NH3 adsorbed on Al-terminated D023-ZrAl3(110) / detailed balance with unit sticking on rev-vdW-DF2 (remark: this method missed its lab check on binding energies) / log10 of the desorption rate constant in s⁻¹ (200 °C): 6.1 / log10 of the desorption rate constant in s⁻¹ (300 °C): 7.6 / log10 of the desorption rate constant in s⁻¹ (400 °C): 8.6
Ni(PF$_3$)$_4$ adsorbed on the NiSi (010) facet terminated by nickel and silicon (b axis shortest, c axis longest) / detailed balance with unit sticking on r2SCAN+rVV10//rev-vdW-DF2 (remark: the same calculation in rev-vdW-DF2 missed its lab check on binding energies; the surface itself rearranges) / log10 of the desorption rate constant in s⁻¹ (200 °C): 11.6 / log10 of the desorption rate constant in s⁻¹ (300 °C): 12.5 / log10 of the desorption rate constant in s⁻¹ (400 °C): 13.0
Zn(C$_2$H$_5$)F on Pt(111) / detailed balance with unit sticking on r2SCAN+rVV10//rev-vdW-DF2 (remark: the same calculation in rev-vdW-DF2 missed its lab check on binding energies) / log10 of the desorption rate constant in s⁻¹ (200 °C): -0.3 / log10 of the desorption rate constant in s⁻¹ (300 °C): 2.5 / log10 of the desorption rate constant in s⁻¹ (400 °C): 4.5
HCl adsorbed on the Al/Cu-terminated (001) surface of η2-CuAl, indexed with b < c < a / detailed balance with unit sticking on r2SCAN+rVV10//rev-vdW-DF2 (remark: the same calculation in rev-vdW-DF2 missed its lab check on binding energies) / log10 of the desorption rate constant in s⁻¹ (200 °C): 10.8 / log10 of the desorption rate constant in s⁻¹ (300 °C): 11.4 / log10 of the desorption rate constant in s⁻¹ (400 °C): 11.8
CH$_3$CH$_2$NH$_2$/CoSi$_2$(110) with mixed Co/Si termination / detailed balance with unit sticking on optB88-vdW//rev-vdW-DF2 (remark: the same calculation in rev-vdW-DF2 missed its lab check on binding energies) / log10 of the desorption rate constant in s⁻¹ (200 °C): 4.2 / log10 of the desorption rate constant in s⁻¹ (300 °C): 6.4 / log10 of the desorption rate constant in s⁻¹ (400 °C): 7.9
1,5-COD on Rh(100), cod: 1,5-cyclooctadiene / detailed balance with unit sticking on optB88-vdW//rev-vdW-DF2 (remark: the same calculation in rev-vdW-DF2 missed its lab check on binding energies) / log10 of the desorption rate constant in s⁻¹ (200 °C): -6.5 / log10 of the desorption rate constant in s⁻¹ (300 °C): -2.1 / log10 of the desorption rate constant in s⁻¹ (400 °C): 0.9
NO/HfSi(210) adsorption system (Si-terminated surface, crystal axes chosen so that b < c < a) / detailed balance with unit sticking on rev-vdW-DF2 (remark: this method missed its lab check on binding energies) / log10 of the desorption rate constant in s⁻¹ (200 °C): -18.0 / log10 of the desorption rate constant in s⁻¹ (300 °C): -11.9 / log10 of the desorption rate constant in s⁻¹ (400 °C): -7.6
cyclo[CH(SiH$_3$)CHCHCHCH] on the Si-terminated ZrSi$_2$ (021) facet (axis convention c < a < b) / detailed balance with unit sticking on optB88-vdW//rev-vdW-DF2 (remark: the same calculation in rev-vdW-DF2 missed its lab check on binding energies) / log10 of the desorption rate constant in s⁻¹ (200 °C): 4.3 / log10 of the desorption rate constant in s⁻¹ (300 °C): 6.7 / log10 of the desorption rate constant in s⁻¹ (400 °C): 8.3
Ir(C2H4)2Cp adsorbed on Si-terminated IrSi(011) (axes b < a < c) / detailed balance with unit sticking on rev-vdW-DF2 (remark: this method missed its lab check on binding energies) / log10 of the desorption rate constant in s⁻¹ (200 °C): 1.2 / log10 of the desorption rate constant in s⁻¹ (300 °C): 4.5 / log10 of the desorption rate constant in s⁻¹ (400 °C): 6.7
Al(Me-amd)Cl$_2$/Ni$_2$Al$_3$(10-11) (Al-terminated), Me-amd: N,N'-dimethylacetamidinate / detailed balance with unit sticking on optB88-vdW//rev-vdW-DF2 (remark: the same calculation in rev-vdW-DF2 missed its lab check on binding energies) / log10 of the desorption rate constant in s⁻¹ (200 °C): -8.3 / log10 of the desorption rate constant in s⁻¹ (300 °C): -3.0 / log10 of the desorption rate constant in s⁻¹ (400 °C): 0.6
Al(CH$_3$)Cl$_2$ on Co(0001) / detailed balance with unit sticking on r2SCAN+rVV10//rev-vdW-DF2 (remark: the same calculation in rev-vdW-DF2 missed its lab check on binding energies; a bond is so stretched that an adsorbate may be little more than its pieces; some starts fell apart, so it may be short-lived) / log10 of the desorption rate constant in s⁻¹ (200 °C): -4.3 / log10 of the desorption rate constant in s⁻¹ (300 °C): -0.7 / log10 of the desorption rate constant in s⁻¹ (400 °C): 1.8
CO$_2$ adsorbed on Al/Cu-terminated θ-CuAl$_2$(101) / detailed balance with unit sticking on rev-vdW-DF2 (remark: this method missed its lab check on binding energies) / log10 of the desorption rate constant in s⁻¹ (200 °C): 8.8 / log10 of the desorption rate constant in s⁻¹ (300 °C): 10.1 / log10 of the desorption rate constant in s⁻¹ (400 °C): 11.0
CH3NH2 adsorbed on Si/Ti-terminated Ti5Si3(0001) / detailed balance with unit sticking on r2SCAN+rVV10//rev-vdW-DF2 (remark: the same calculation in rev-vdW-DF2 missed its lab check on binding energies; run without spin, with rev-vdW-DF2's change with spin added; the program warned about an electronic state) / log10 of the desorption rate constant in s⁻¹ (200 °C): 1.1 / log10 of the desorption rate constant in s⁻¹ (300 °C): 3.7 / log10 of the desorption rate constant in s⁻¹ (400 °C): 5.6
AlH2(EtCp) adsorbed on Al-terminated NiAl(100) / detailed balance with unit sticking on optB88-vdW//rev-vdW-DF2 (remark: the same calculation in rev-vdW-DF2 missed its lab check on binding energies; an adsorbate's ring lies on the surface, and has nearly left its metal) / log10 of the desorption rate constant in s⁻¹ (200 °C): -17.0 / log10 of the desorption rate constant in s⁻¹ (300 °C): -10.4 / log10 of the desorption rate constant in s⁻¹ (400 °C): -5.8
PH3 adsorbed on Si-terminated Mo5Si3(110) / detailed balance with unit sticking on optB88-vdW//rev-vdW-DF2 (remark: the same calculation in rev-vdW-DF2 missed its lab check on binding energies) / log10 of the desorption rate constant in s⁻¹ (200 °C): 3.3 / log10 of the desorption rate constant in s⁻¹ (300 °C): 5.6 / log10 of the desorption rate constant in s⁻¹ (400 °C): 7.1
(EtCp)Al(CH$_3$CH(CH$_2$)CH$_3$)2 on Al/Ru-terminated RuAl(110) / detailed balance with unit sticking on r2SCAN+rVV10//rev-vdW-DF2 (remark: the same calculation in rev-vdW-DF2 missed its lab check on binding energies; an adsorbate's ring lies on the surface, and has nearly left its metal; some starts fell apart, so it may be short-lived; the slab's lower magnetic state isn't used) / log10 of the desorption rate constant in s⁻¹ (200 °C): -21.7 / log10 of the desorption rate constant in s⁻¹ (300 °C): -14.1 / log10 of the desorption rate constant in s⁻¹ (400 °C): -8.8